Task: estimate the PET-OMat-S+D3(BJ) (machine-learned potential) result for CaH6LuNa (P-6).
Answer: formation energy -0.6 eV/atom